Relaxed structures from a DFT study of an O vacancy near the interface of HfO2/SiO2 on Si(110)

They can include metastable forms and reference structures, such as a clean host or a free molecule. Learned potentials proposed many of the starting structures, and made any amorphous part.

A periodic cell (H8Hf68O259Si244, charge +2), relaxed in HSE06:
579
Lattice="10.8885 11.549 0 -10.8885 11.549 0 -0.6497 0.8591 35.8661" pbc="T T T"
Si 2.386 5.855 0.194
Si 2.39 17.41 0.214
Si -2.879 5.983 0.294
Si 1.16 7.904 0.334
Si -4.187 7.957 0.265
Si 6.689 7.961 0.262
Si 2.541 9.848 0.26
Si -8.347 9.86 0.276
Si -2.995 10.021 0.329
Si 7.88 10.024 0.329
Si -4.132 15.5 0.346
Si -2.879 17.543 0.27
Si 6.749 15.5 0.356
Si 1.17 19.461 0.351
Si 1.101 3.934 0.536
Si -4.395 11.91 0.529
Si 6.48 11.916 0.515
Si -2.793 13.584 0.519
Si 8.088 13.584 0.527
Si -8.312 13.674 0.459
Si 2.577 13.679 0.46
Si 1.102 15.487 0.542
Si -9.667 11.764 0.574
Si 1.23 11.762 0.567
Si 3.91 5.949 2.091
Si 3.915 17.5 2.103
Si -5.592 7.891 2.189
Si 5.285 7.892 2.185
Si -7.004 9.783 2.232
Si 3.871 9.782 2.233
Si -1.566 5.963 2.283
Si -0.188 7.904 2.29
Si -1.575 9.841 2.263
Si -5.553 15.601 2.262
Si 5.332 15.6 2.273
Si -1.569 17.512 2.264
Si -0.194 19.455 2.29
Si -1.585 21.39 2.259
Si -1.472 2.085 2.426
Si -0.21 4.039 2.441
Si -5.72 11.741 2.404
Si 5.158 11.741 2.391
Si -1.465 13.63 2.421
Si -6.973 13.711 2.369
Si 3.91 13.713 2.375
Si -0.212 15.589 2.442
Si -0.134 11.704 2.452
Si 10.741 11.706 2.451
Si 2.565 5.967 4.113
Si 2.565 17.518 4.119
Si -2.901 5.975 4.212
Si -4.286 7.873 4.165
Si 1.166 7.872 4.213
Si 6.593 7.873 4.158
Si -8.345 9.773 4.187
Si -2.915 9.791 4.203
Si 2.542 9.775 4.201
Si 7.964 9.791 4.196
Si -4.267 11.717 4.247
Si 6.613 11.718 4.232
Si -4.253 15.599 4.215
Si 6.636 15.603 4.224
Si -2.909 17.524 4.191
Si 1.164 19.422 4.206
Si 1.186 4.067 4.302
Si -9.664 11.713 4.298
Si 1.224 11.716 4.31
Si -2.926 13.65 4.256
Si -8.37 13.685 4.256
Si 2.516 13.689 4.263
Si 7.956 13.651 4.257
Si 1.182 15.619 4.304
Si -1.552 5.962 6.139
Si 3.886 5.954 6.088
Si -5.634 7.864 6.094
Si 5.248 7.867 6.09
Si -6.977 9.786 6.106
Si -1.556 9.788 6.136
Si 3.907 9.791 6.125
Si -5.636 11.722 6.148
Si 5.247 11.728 6.134
Si 10.686 11.717 6.143
Si -6.983 13.656 6.146
Si -5.637 15.583 6.117
Si 5.255 15.591 6.126
Si -1.564 17.51 6.118
Si 3.884 17.504 6.096
Si -0.186 19.416 6.133
Si -1.562 21.335 6.124
Si -1.551 2.106 6.172
Si -0.194 4.041 6.211
Si -0.177 7.871 6.15
Si -0.198 11.72 6.159
Si -1.552 13.654 6.178
Si 3.905 13.666 6.152
Si -0.199 15.593 6.211
Si -2.924 5.954 8.042
Si -4.304 7.858 8.026
Si 6.572 7.862 8.021
Si -8.345 9.789 8.022
Si 7.934 9.783 8.037
Si -9.698 11.713 8.005
Si 1.194 11.723 8.026
Si 6.596 11.73 8.05
Si -4.293 15.565 8.042
Si -2.948 17.497 8.01
Si 1.19 19.419 8.036
Si 1.18 4.02 8.129
Si 2.542 5.938 8.054
Si 1.197 7.879 8.061
Si -2.944 9.78 8.053
Si 2.547 9.801 8.057
Si -4.29 11.721 8.072
Si -8.353 13.647 8.057
Si -2.926 13.648 8.102
Si 2.538 13.66 8.066
Si 7.962 13.658 8.092
Si 1.167 15.57 8.133
Si 6.604 15.579 8.051
Si 2.54 17.484 8.062
Si -0.241 23.255 9.83
Si -1.493 5.964 9.903
Si -5.671 7.85 9.946
Si 5.194 7.862 9.938
Si -0.222 11.701 9.865
Si -1.526 17.497 9.864
Si -0.2 19.418 9.923
Si -1.576 21.335 9.939
Si -1.524 2.1 9.996
Si 3.873 5.901 10.017
Si -0.166 7.889 9.973
Si -7.02 9.783 9.971
Si -1.564 9.789 9.959
Si 3.865 9.806 10.023
Si -5.669 11.713 9.98
Si 5.219 11.735 9.954
Si -7.042 13.645 10.008
Si -1.541 13.625 10.025
Si 3.851 13.666 10.018
Si -5.64 15.535 9.972
Si 5.272 15.552 9.992
Si 3.877 17.45 10.027
Si -0.184 4.035 10.062
Si -0.212 15.575 10.061
Si -9.816 11.715 11.706
Si -2.892 17.492 11.721
Si -2.816 5.966 11.794
Si -4.198 7.844 11.767
Si 6.649 7.847 11.759
Si -8.475 9.788 11.836
Si 1.075 11.71 11.761
Si 6.617 11.755 11.821
Si -4.105 15.514 11.765
Si 6.826 15.548 11.784
Si 1.171 19.351 11.824
Si 1.215 7.833 11.887
Si -2.892 9.799 11.91
Si 7.959 9.808 11.873
Si -4.315 11.699 11.893
Si -8.533 13.674 11.861
Si 2.342 13.684 11.865
Si 2.513 5.903 11.978
Si 2.475 9.817 11.964
Si -2.87 13.544 11.982
Si 8.07 13.582 11.962
Si 2.505 17.45 11.985
Si 1.01 4.027 12.119
Si 0.988 15.579 12.11
Si -5.552 15.584 13.519
Si 5.352 15.617 13.511
Si -5.549 7.989 13.633
Si -6.984 9.783 13.618
Si 5.126 11.936 13.596
Si -7.071 13.807 13.634
Si 3.82 13.857 13.614
Si -0.18 23.234 13.649
Si 5.349 7.959 13.673
Si 4.064 9.877 13.722
Si -0.197 11.706 13.706
Si -5.854 11.823 13.666
Si -1.724 17.477 13.713
Si -0.238 19.278 13.662
Si -1.481 21.227 13.745
Si -1.629 5.971 13.806
Si 4.044 5.95 13.785
Si -0.107 7.769 13.795
Si -1.436 9.665 13.8
Si 4.051 17.521 13.789
Si -1.7 1.874 14.091
Si -0.459 3.968 14.139
Si -1.767 13.419 14.116
Si -0.528 15.501 14.09
O -9.704 11.84 14.626
O 1.172 11.903 14.664
H 5.88 12.134 14.837
H -2.698 17.701 14.82
H -2.623 6.172 14.899
O -4.679 8.474 14.942
H -5.148 11.892 14.949
O 6.287 8.304 14.985
O -7.513 9.341 15.139
O 0.534 19.254 15.14
O 0.758 7.83 15.232
O -2.19 9.289 15.226
O -7.613 14.284 15.158
O 3.302 14.308 15.152
O -5.271 15.468 15.193
O 5.641 15.487 15.179
O -2.199 20.866 15.202
O 3.487 5.437 15.288
O 3.513 17.003 15.296
O 3.83 9.658 15.356
O -2.75 13.037 15.434
O 8.221 12.977 15.39
O 0.266 4.218 15.639
O 0.154 15.751 15.603
Si -6.793 15.55 15.832
Si 4.128 15.566 15.839
Si -3.638 9.193 15.929
Si 7.251 9.185 15.918
O 6.84 10.738 16.196
Si -9.679 11.451 16.176
Si 1.261 11.58 16.228
O -3.963 10.744 16.293
O 0.264 21.693 16.267
O 0.412 10.215 16.398
Si 0.576 20.122 16.474
Si 0.877 8.68 16.587
Si 7.61 12.109 16.629
Si -7.724 9.555 16.7
Si -3.248 12.141 16.712
O -8.25 11.092 16.835
Si 3.428 9.906 16.872
O 2.72 11.362 16.878
O -10.299 12.631 17.031
O 0.607 12.769 17.039
Si -0.202 16.047 17.128
Si -0.058 4.494 17.181
O 2.377 8.709 17.202
O 2.034 20.036 17.162
O -3.687 8.307 17.263
O -1.623 16.838 17.307
O -3.656 19.945 17.333
O -1.392 5.396 17.395
O -6.835 15.455 17.433
O 4.1 15.471 17.437
O 8.801 11.665 17.646
O 6.553 12.958 17.551
O -0.504 19.669 17.575
O -0.078 8.135 17.747
O -2.004 11.843 17.697
O -4.384 12.849 17.691
O -6.556 9.378 17.782
O 0.935 16.927 17.868
O -0.373 3.15 18.019
O 1.142 5.247 17.986
O 4.506 9.92 18.092
O -0.439 14.747 18.054
Si 0.54 1.892 18.39
Si 0.539 13.535 18.425
O -3.74 5.848 18.712
Si -2.349 17.129 18.688
O -3.94 17.32 18.694
Si -2.153 5.743 18.75
O -8.891 13.811 19.023
O 1.973 14.006 19.048
Si 6.556 13.365 19.121
Hf -3.873 8.002 19.157
Si -4.819 12.489 19.216
Hf -4.033 19.455 19.15
Si -0.535 19.541 19.157
O -1.824 7.312 19.256
Si -0.356 8.057 19.308
Hf -7.223 15.26 19.33
Hf 3.705 15.361 19.348
O -1.933 18.648 19.303
Si -6.546 9.77 19.361
O -5.682 11.131 19.424
O 7.359 14.715 19.373
Si 1.231 17.237 19.444
Hf -1.816 11.223 19.546
Hf 9.135 11.151 19.484
O -0.075 1.006 19.641
Si 1.307 5.574 19.583
O -3.046 9.701 19.577
O 4.801 7.941 19.681
Si 4.231 9.517 19.652
O 0.027 12.614 19.685
O 2.803 17.143 19.676
O 2.894 5.616 19.838
O 7.677 9.602 19.833
O 5.064 13.646 19.789
O -5.744 13.722 19.808
O 0.702 18.744 19.775
O -2.131 16.114 19.95
O 0.665 7.01 19.987
O -5.764 8.441 19.995
O 7.291 12.159 19.991
O -0.615 20.949 19.96
O -1.799 4.949 20.118
O -0.453 9.46 20.112
O 2.752 9.829 20.167
O -7.909 9.975 20.175
O -3.507 12.293 20.17
O 0.413 16.25 20.417
O 0.672 4.379 20.46
O -5.895 16.319 20.526
O 5.063 16.497 20.505
Hf -3.837 4.601 20.713
O 5.228 10.163 20.751
Hf -3.952 16.217 20.821
O -4.059 6.758 21.035
Hf -9.241 13.024 21.079
Hf 1.709 13.056 21.056
O -7.858 14.512 21.141
O -4.225 18.248 21.058
O 3.068 14.561 21.154
Hf 4.412 6.648 21.393
Hf -6.192 6.82 21.494
O 9.064 11.244 21.535
Hf 6.933 10.747 21.58
O -1.604 11.441 21.575
O 3.256 12.06 21.781
Hf -0.701 4.564 21.921
O -7.674 12.084 21.856
O 3.046 7.97 22.026
O -10.115 11.195 21.975
Hf -6.266 13.71 22.015
Hf 4.666 13.67 21.955
Hf -0.751 16.541 21.993
Hf -8.316 10.056 22.147
O 0.819 11.245 22.142
O -4.457 14.678 22.072
O 6.429 14.677 22.078
O -1.312 18.781 22.119
O 3.223 19.617 22.079
O -1.127 7.515 22.203
Hf 2.556 10.041 22.188
Hf -0.857 20.924 22.203
Hf -0.749 9.499 22.267
O -2.946 9.214 22.405
O -2.683 5.054 22.524
O -3.006 20.691 22.515
Hf -3.412 11.175 22.567
O -5.248 12.031 22.641
O 5.744 12.033 22.631
O -2.879 16.64 22.552
O -1.424 2.801 22.663
O 1.034 2.182 22.83
O 3.421 5.587 22.822
Hf -2.97 7.165 22.779
O 1.1 13.755 22.816
O 3.584 17.257 22.846
O -1.286 14.738 22.915
Hf -3.209 18.708 22.894
O 1 20.319 22.879
O 0.566 5.502 23.006
O 0.741 17.125 23.001
O 5.6 7.445 23.117
O -5.106 7.511 23.129
O 1.023 8.877 23.118
Hf 10.181 12.39 23.242
Hf -0.645 12.623 23.228
Hf 1.778 6.982 23.477
O -2.685 12.797 23.533
Hf 1.915 18.598 23.483
Hf 7.634 14.445 23.75
O 3.814 14.469 23.728
O -6.962 10.108 23.766
O 3.856 10.052 23.781
O -7.074 14.472 23.76
Hf -3.261 14.753 23.77
O -1.437 10.667 23.855
O 8.301 12.499 23.948
O -1.063 21.978 23.854
O 6.057 16.273 24.436
O -4.275 10.393 24.497
O -4.84 16.301 24.482
Hf 4.1 16.355 24.528
Hf -5.942 8.536 24.624
O 6.364 10.118 24.597
Hf 5.061 11.696 24.592
Hf -5.875 11.8 24.642
Hf -6.834 16.442 24.577
Hf 4.901 8.519 24.666
O -2.484 6.827 24.77
O 3.361 7.126 24.831
O -4.731 13.495 24.825
O 6.105 13.456 24.796
Hf -8.953 13.874 24.761
Hf 1.992 13.873 24.753
O -2.518 18.326 24.793
O 3.429 18.838 24.877
O -10.631 12.666 25.011
O 0.258 12.713 25.005
O 2.148 4.295 25.302
O -7.707 12.382 25.303
O 3.219 12.354 25.267
O 2.153 15.85 25.277
O 0.731 6.76 25.377
Hf 8.348 10.552 25.431
O 0.765 18.389 25.364
O -2.871 3.546 25.625
Hf -2.482 10.421 25.709
O -2.88 15.162 25.717
Hf -3.677 5.488 25.99
O -4.944 7.139 25.993
O -0.922 9.23 26.045
O -5.006 18.669 26.039
O -1.08 20.804 26.028
Hf -1 7.316 26.148
Hf -3.698 17.069 26.123
Hf -1.007 18.926 26.147
O 8.941 12.033 26.512
O -1.922 12.074 26.457
O -6.239 9.315 26.553
O 4.556 9.279 26.629
O 5.365 11.834 26.646
O 3.951 17.007 26.622
O 3.935 5.451 26.688
O -5.544 11.838 26.664
Hf 6.515 13.928 26.746
Hf -4.378 13.947 26.782
Hf 1.809 17.245 26.821
Hf 1.798 5.683 26.86
O -9.26 13.628 26.907
O 1.663 13.623 26.89
O 7.412 9.82 27.053
Hf -10.935 12.079 27.078
Hf 0.009 12.129 27.08
O -6.415 14.146 27.235
O 4.472 14.151 27.192
O -2.239 6.135 27.317
O -3.463 9.739 27.264
Hf -6.385 7.383 27.431
O -9.088 10.873 27.41
O 1.785 10.889 27.401
Hf 3.335 12.382 27.431
O 6.292 15.868 27.374
O -2.242 17.752 27.364
Hf 4.483 7.388 27.514
Hf -7.602 12.406 27.466
O -4.612 15.867 27.471
O 0.184 4.674 27.597
O 2.475 7.581 27.607
O 0.212 16.253 27.597
O 2.503 19.137 27.59
O -0.07 7.404 28.009
Hf 5.803 10.231 27.953
Hf -5.157 10.258 27.997
O -0.047 18.983 27.992
Hf 1.132 9.074 28.272
Hf 1.176 20.621 28.296
Hf 4.486 15.773 28.428
O -0.382 1.765 28.507
O 2.494 4.573 28.51
O -0.465 10.517 28.491
O -3.98 13.161 28.516
O 6.868 13.283 28.54
O -0.356 13.365 28.491
Hf -6.455 15.767 28.471
O 2.541 16.13 28.47
O -0.447 22.017 28.505
Hf 1.054 3.07 28.744
Hf 1.109 14.643 28.742
Hf -1.102 5.677 29.016
O 5.399 8.537 28.97
O -5.639 8.576 28.951
O -6.562 11.484 29.047
O 4.362 11.473 29.017
Hf -1.055 17.259 29.023
O 4.977 17.666 28.988
O -5.976 17.651 29.069
O -8.213 13.416 29.288
O 2.693 13.402 29.268
O 8.063 11.338 29.602
O -2.784 11.31 29.738
O -2.576 16.207 29.743
O -2.62 4.63 29.753
Si -1.37 22.214 29.838
Si -1.301 10.692 29.886
Si -3.525 12.727 29.997
Si 7.35 12.748 29.973
O 1.767 8.976 30.062
O 1.791 20.518 30.093
O 0.209 4.368 30.156
O 0.257 15.935 30.161
O -6.162 14.875 30.34
O 4.733 14.871 30.311
O -1.728 20.756 30.325
O -1.524 9.218 30.404
O -1.173 6.768 30.647
Hf -5.514 7.261 30.638
Hf 4.151 12.712 30.621
O -2.52 13.786 30.646
Hf 5.373 7.242 30.693
Hf -6.75 12.737 30.653
O 8.382 13.76 30.658
O -1.117 18.354 30.652
O -3.653 7.683 30.941
O -0.38 11.554 30.876
O -4.824 12.484 30.913
O 6.074 12.475 30.913
O -0.481 23.045 30.886
Si -2.692 3.757 31.104
Si -2.679 15.334 31.092
O -3.647 19.092 31.078
Si -2.088 7.956 31.214
Si -2.095 19.489 31.23
O -6.868 8.413 31.422
O 3.995 8.423 31.391
Si 2.4 8.51 31.501
Si 2.427 20.053 31.528
O 0.428 2.33 31.629
Si 0.071 3.915 31.731
O 0.464 13.909 31.66
Si 0.094 15.487 31.737
Si 5.222 15.612 31.726
O -6.043 17.159 31.744
O 4.884 17.164 31.679
Si -5.664 15.617 31.753
O 1.8 7.065 31.911
O -4.065 15.495 31.891
O 6.813 15.455 31.909
O 1.821 18.612 31.933
O -1.476 4.112 32.133
O 3.336 11.781 32.135
Si -11.11 12.463 32.141
O -1.46 15.677 32.12
O -7.567 11.797 32.152
Si -0.174 12.491 32.162
O 1.982 9.551 32.642
O 1.132 4.677 32.667
O 1.14 16.243 32.694
O 2.007 21.092 32.67
O -1.95 8.314 32.778
O -6.435 14.634 32.812
O 4.428 14.669 32.802
O -1.864 19.93 32.761
O -1.576 12.669 32.935
O 9.288 12.673 32.941
O -10.006 11.817 33.1
O 0.916 11.845 33.137
Si 1.292 6.22 33.186
Si 2.312 11.045 33.156
Si -8.594 11.05 33.163
Si 1.304 17.782 33.212
O -0.189 6.631 33.639
O -0.177 18.197 33.664
Si -1.323 7.666 34.099
Si -1.304 19.252 34.098
Si 4.353 14.611 34.443
O 2.265 6.44 34.477
Si -1.932 12.689 34.51
Si 8.954 12.688 34.518
Si -6.532 14.592 34.454
O 2.278 18 34.5
O -8.146 10.949 34.72
O 2.765 10.915 34.713
O -2.465 6.862 34.901
H -5.738 8.782 34.939
H 5.139 8.785 34.936
O -2.732 11.323 34.878
O 8.151 11.324 34.885
O -2.747 14.031 34.922
O 8.149 14.033 34.939
O -8.077 14.606 34.916
O 2.811 14.617 34.92
O -5.768 15.945 34.935
O 5.118 15.958 34.937
O -2.482 18.46 34.864
O -0.637 8.82 34.998
O -5.856 13.225 35.002
O 5.034 13.241 34.983
O -0.625 20.391 35.016
O -0.514 1.207 35.236
O -0.522 12.771 35.247
H -0.489 4.627 35.26
H -0.488 16.189 35.264
